First-principles data

compound & symmetry & system & theory & remark & result \\
\hline
amorphous TiSi2O6 & - & reaction Ti-O + H2O → Ti-OH + H-O of one molecule with one Ti-O bond, at one 1.75 Å bond picked for a low transition state, with the attacked Ti bonded to 4 O, and the leaving O to 2 Ti at an angle of 99° to the bond, in the product & r2SCAN+rVV10 & a learned potential made the glass; other bonds change too; the attacked bond doesn't fully break & net atomic charge on the attacked Ti (Bader) 2.30 e; Bader charge on the leaving O atom -1.27 e; Bader charge of the molecule-derived O -1.25 e; Bader charge of the transferred hydrogen 0.65 e \\
GaN & P63mc & 90° Shockley partial dislocation on the basal plane, 1/3⟨1-100⟩(0001) slip system, line direction ξ = ⟨11-20⟩, lowest-energy core of those found, dipole supercell with cores 15 Å apart & dielectric-dependent r2SCAN hybrid on r2SCAN geometries & the same calculation in HSE06 missed its lab check & highest occupied electronic state of the two cores, referenced to the bulk valence band edge (bulk E_g = 3.7 eV) 0.82 eV; lowest empty electronic level of the two cores, referenced to the bulk E_v (E_g,bulk = 3.7 eV) 3.26 eV \\
the second transition state in the aqueous cleavage of the Si-N bond of Si(OH)3-NHSiH3 (a cluster model of silicon nitride) by two HF & - & 3 further explicit waters, etchant at 1 mol/L, its parts already together, associative path; at this point: Si-N breaks & B3LYP-D4/C-PCM & - & silicon–nitrogen separation along the bond to the leaving group 2.641 Å; magnitude of the imaginary vibrational frequency 72 cm-1 \\
amorphous SiO2 with a surface OH density of 4.1 nm⁻² & - & etch step (*O)2SiF2 + H(g) → (*O)SiF2• + *OH (H• breaking the Si-O back bond, from the O side; once the site has reacted with 1 HF), site with one Si having initial d(Si–F) = 1.57, 1.58 Å and d(Si–O) = 1.60, 1.61 Å, breaking the 1.61 Å bond, cell area 1.45 nm² & transition-state theory on HSE06-D3(BJ)//r2SCAN+rVV10 & this method missed its lab check on barriers; a lower path may exist; one patch of a glass that a learned potential made; one site of one small amorphous model; semilocal DFT tends to lower or remove radicals' barriers; the surface is metastable, as it has a lower form & log10 of the elementary-step rate per free surface site in s⁻¹ from the gas at p = 1 Torr and T = 25 °C -21.2; log10 of the elementary-step rate per free surface site in s⁻¹ from the gas at p = 1 Torr and T = 250 °C -9.9; log10 of the elementary-step rate per free surface site in s⁻¹ from the gas at p = 1 Torr and T = 600 °C -3.9 \\
H_i defect in amorphous In-Sn oxide, cation ratio In:Sn = 9:1 & - & 153-atom model no. 5, E_F = E_CBM, chemical potential from ½H2 & HISS & a learned potential made the glass; not checked against measurements & formation energy of the energetically most favourable site, charge +1 -1.00 eV; most-stable-site formation energy (charge -1, only hydridic H counted at -1) 1.16 eV; ΔE_f of OH adjacent to two trapped electrons at its lowest-energy site (q = -1) 0.71 eV \\
CH3CH(CH2)NC(CH2)N adsorbed on Ni/Si-terminated NiSi(111) & - & - & optB88-vdW//rev-vdW-DF2 & the same calculation in rev-vdW-DF2 missed its lab check & formation energy (gas-phase references: CH4, NH3, H2) 3.44 eV \\
ZrCp(NMe2)3 adsorbed on Si0.5Ge0.5(100)-(2×1), with one H on each dimer atom & - & non-dissociative adsorption, θ = 0.82 nm⁻² & r2SCAN+rVV10 & one random arrangement of the alloy & E_def(surface) 0.01 eV; adsorbate distortion energy 0.02 eV; interaction energy between the distorted adsorbate and distorted surface -0.70 eV; E_ads,nl (nonlocal dispersion part of the adsorption energy) -0.55 eV \\
silicon (100) surface in the 2×1 reconstruction with one chlorine atom bonded to each dimer atom & - & O atom (in C4H12HfO4; bonded to C and Hf, and to Si of the surface; one of 2 alike) of reacted Hf(OMe)4 (turned into C4H12Cl2HfO4 (with Cl2 from the slab, on Si)), θ = 0.85 nm⁻² & r2SCAN+rVV10 & other products may be lower & d(O–C) 1.46 Å; d(O–Hf) 2.41 Å; oxygen–silicon bond distance to the surface 1.69 Å; vertical offset Δz from the highest non-H atom of the pre-adsorption surface -0.2 Å \\
isolated neutral Mo–Sn diatomic system & - & most stable electronic state found, E = 0 for the dissociated atoms & scalar-relativistic Hartree-Fock & not checked against measurements & interatomic potential at 0.8 Å 603.8 eV; interatomic potential at 0.9 Å 374.2 eV; interatomic potential at 1 Å 243.0 eV; interatomic potential at 1.1 Å 163.1 eV; interatomic potential at 1.2 Å 111.4 eV; interatomic potential at 1.3 Å 76.83 eV \\
the gas-phase protolysis SiF4 + HCOOH → SiF3OCHO + HF & - & - & PBE0-D3(BJ)//ωB97X-D3(BJ) & - & Δ_rH(298 K) 55.6 kJ/mol \\
amorphous In-Ga-Zn oxide (In:Ga:Zn = 2:1:1) & - & O atom (bonded to 2 In and 1 Ga at 1.86 to 2.14 Å), defect-free, quenched sample 4 & r2SCAN with semicore states & such values missed their lab check; a learned potential made the glass & oxygen-17 quadrupolar coupling C_Q 5.54 MHz \\
aqueous complexation reaction [Ru(NH3)(H2O)5]2+ + NH3 = [Ru(NH3)2(H2O)4]2+ + H2O & - & - & ωB97M-V/SMD//B3LYP-D4 with 12 explicit outer waters plus a DLPNO-CCSD(T) correction found without them & the same calculation in ωB97M-V/SMD missed its lab check; the method's mean absolute error on like measurements is 2.3 log units & log10 K_assoc at T = 25 °C 9.1 \\